First-principles data

Compound, System, Functional, D(E) averaged from about 0.4 eV below to about 0.4 eV above E_F [states/eV per atom], Spin polarization ratio near the Fermi energy [%], net magnetic moment of the simulation cell (spin only) [μ_B], Maximum spin magnetic moment on a single atom [μ_B]
TiAl3-type VPt3, "Zr-on-Pt substitution (Zr_Pt) (site 2 of 2), 1 out of 27", MS0, 0.769, 32.91, 11.28, 1.457